Simulation summary

According to DFT-r2SCAN, BaPd3Al2 (P6/mmm) has a mass density of 7.31 g/cm^3, a cohesive energy per atom of 4.39 eV atom⁻¹ and a density of states at the Fermi energy of 0.268 per eV per atom.
According to r2SCAN+rVV10, scheelite-type silver(I) perrhenate has a mass density of 7.36 g/cm^3, an energy relative to competing phases of -151 meV per atom and a cohesive energy per atom of 5.19 eV atom⁻¹. Experimentally, it has a density of 7.05 g/cm³ (298 K).